First-principles data

| crystal | case | method | remark | lattice thermal conductivity at 300 K (free paths limited by boundaries to 20 nm) [W/(m K)] | lattice thermal conductivity at 300 K (free paths limited by boundaries to 100 nm) [W/(m K)] | lattice thermal conductivity at 300 K (free paths limited by boundaries to 1000 nm) [W/(m K)] |
|---|---|---|---|---|---|---|
| 4H-carborundum | In on the C site (In<sub>C</sub>), 4H polytype, hexagonal (h) C site, charge +1, 2 unpaired electrons, no free-carrier scattering, 1e20 defects/cm³, averaged over directions | r²SCAN + T-matrix and Boltzmann transport | this method missed its lab check on dopants that give free carriers; the defect's scattering is probably a little low; leaves out scattering by the defect's spin or reorientation | 22.0 | 41.6 | 62.2 |